DFT results

formula & case & theory & remark & O 1s binding energy shift without final-state effects, relative to the O average in the defect-free film [eV] & defect-induced initial-state shift in the O 1s binding energy of the same atom [eV] \\
\hline
a-InGaZnO₄ model prepared by cooling at 3 K/ps & O atom (bonded to 2 In and 2 Zn; 2.34 Å from the defect) at interstitial H (charge -1; as H on metal; nearest metals Zn at 1.8 Å, In at 2.0 Å, In at 2.4 Å, Ga at 2.7 Å and Ga at 2.7 Å) & r2SCAN meta-GGA & not checked against measurements; a learned potential made the glass; usually not the lowest form at this charge; without the cell's charged background, about 0.2 eV higher per unit of positive charge; with the core hole its sign may differ & -0.25 & -0.38 \\